First-principles data

AgScHfO<sub>4</sub> (Pmc2<sub>1</sub>, orthorhombic); DFT-r2SCAN; magnetization M: 0.00 μB/atom
CsPd<sub>10</sub>Sn<sub>2</sub>Te<sub>4</sub> (P4/mmm, tetragonal); r2SCAN+rVV10; magnetization M: 0.00 μB/atom
YTiAl (I4/mmm, tetragonal); DFT-r2SCAN; magnetization M: 0.47 μB/atom
KCa2Nb3O10 (P21/m); DFT-r2SCAN; magnetization M: 0.00 μB/atom
GdCu<sub>8</sub>Cd<sub>3</sub>GaGe<sub>3</sub>Te<sub>4</sub>Se<sub>12</sub> (Cm, monoclinic); r2SCAN+rVV10 (remark: the magnetic order is undecided); magnetization M: 0.22 μB/atom
UAl3 (Pm-3m); DFT-r2SCAN; magnetization M: 0.00 μB/atom
Nb<sub>16</sub>Al<sub>7</sub>C<sub>8</sub>P (P-6m2, hexagonal); DFT-r2SCAN; magnetization M: 0.00 μB/atom
La6Hf10SnSe6S20 (C2/m); DFT-r2SCAN; magnetization M: 0.00 μB/atom
La3N2 (Fddd); r2SCAN+rVV10; magnetization M: 0.25 μB/atom
KTlO2 (R-3m); DFT-HSE06; magnetization M: 0.00 μB/atom
Sc<sub>2</sub>Zr<sub>4</sub>GaC<sub>4</sub>Br (P6<sub>3</sub>/mmc, hexagonal); DFT-r2SCAN; magnetization M: 0.00 μB/atom
calcite-type scandium borate; HSEsol; magnetization M: 0.00 μB/atom